Formula & Theory & Result \\
\hline
O on Ru(0001) under +0.2% strain & the mean of r²SCAN and BEEF-vdW & O adsorption energy from 1/2 to 1 ML -1.69 eV; energy of swapping the top two layers under oxygen 0.00 eV/atom \\
oxygen on a monolayer of Pd on Pd on Pt(111) at +2.2% strain & HSE06 (VASP) & O adsorption energy from 1/2 to 1 ML 0.62 eV \\
atomic oxygen on the Ru–Ru–Pd(111) surface strained by +4% & the mean of r²SCAN and BEEF-vdW & O adsorption energy from 1/2 to 1 ML -2.03 eV; energy of swapping the top two layers under oxygen 0.00 eV/atom \\
O on a monolayer Os skin over a Ru interlayer on Os(0001) & RPA (GPAW, free layers: 2, k points: 12, layers: 4) & O adsorption energy from 1/2 to 1 ML -1.75 eV \\